{"formula": "Sr₃CrP₃", "sg": "Cmce, orthorhombic", "xc": "r2SCAN+rVV10", "mean Bader charge (Sr) [e]": 1.42, "mean Bader charge (Cr) [e]": 0.90, "mean Bader charge (P) [e]": -1.72}
{"formula": "zircon-type CeVO₄", "xc": "r2SCAN+U", "mean Bader charge (Ce) [e]": 2.27, "mean Bader charge (V) [e]": 2.27, "mean Bader charge (O) [e]": -1.13}